First-principles data

Ti8Bi2Te (space group C2/m) by DFT-r2SCAN -> computed electronic band gap 0.00 eV
tetragonal Na4ThMo4O16 (space group I41/a, No. 88) by DFT-HSE06 -> computed electronic band gap 5.42 eV
indium vanadate-I by GW (G₀W₀@r²SCAN) -> computed electronic band gap 5.24 eV
monoclinic RbYGeS3 (space group P21/m, No. 11) by DFT-HSE06 -> computed electronic band gap 1.74 eV
Rh3Ir2Pt4 (space group C2/m) by DFT-r2SCAN -> computed electronic band gap 0.00 eV
trigonal SrFeTeO6 (space group P-31c, No. 163) by DFT-HSE06 -> computed electronic band gap 1.50 eV
monoclinic RbBiZnS3 (space group P21/m, No. 11) by DFT-HSE06 -> computed electronic band gap 2.73 eV
trigonal SrAlGeH (space group P3m1, No. 156) by DFT-HSE06 -> computed electronic band gap 1.22 eV
orthorhombic Cs3Cu2O4 (space group Cmcm, No. 63) by DFT-HSE06 -> computed electronic band gap 2.19 eV
monoclinic CoNbO4 (space group C2/m, No. 12) by DFT-HSE06 -> computed electronic band gap 3.37 eV
orthorhombic YAuGeTe3 (space group Cmcm, No. 63) by DFT-HSE06 -> computed electronic band gap 0.00 eV
rhombohedral Rb3Na3CdBr8 (space group R-3m, No. 166) by DFT-HSE06 -> computed electronic band gap 4.55 eV
tetragonal Cs2CuI2Cl4 (space group I4/mmm, No. 139) by DFT-HSE06 -> computed electronic band gap 1.78 eV
orthorhombic HfTa2N4 (space group Cmcm, No. 63) by DFT-HSE06 -> computed electronic band gap 0.00 eV
tetragonal NaPbYF6 (space group P42nm, No. 102) by DFT-r2SCAN -> computed electronic band gap 5.67 eV
triclinic potassium tetrasilicate (space group P-1, No. 2) by DFT-r2SCAN -> computed electronic band gap 5.20 eV
orthorhombic TlMoO2(PO4) (space group Fddd, No. 70) by DFT-HSE06 -> computed electronic band gap 3.84 eV
orthorhombic Cu2Mn2O7 (space group Fdd2, No. 43) by r²SCAN+U -> computed electronic band gap 0.50 eV
rhombohedral MgMn3I8 (space group R-3m, No. 166) by DFT-HSE06 -> computed electronic band gap 3.39 eV
Ag5Au6Zn (space group C2/m) by DFT-r2SCAN -> computed electronic band gap 0.00 eV
trigonal ScPd2AgGa2 (space group P-3m1, No. 164) by DFT-r2SCAN -> computed electronic band gap 0.00 eV
ScNi3Al9 (space group R32) by DFT-r2SCAN -> computed electronic band gap 0.00 eV
orthorhombic AlTa3Te6 (space group Pnma, No. 62) by DFT-HSE06 -> computed electronic band gap 0.00 eV
Na2EuF6 (space group Amm2) by DFT-HSE06 -> computed electronic band gap 0.00 eV